Computed values

Q: What does hybrid DFT (HSE06) give for neutral Y on the Bi site in Bi4TeY5 in I4/m, #87 (30-atom simulation cell, with respect to the elemental phases) (remark: doubtful: it includes the strain energy of another functional's geometry)?
A: The E_f is 5.33 eV.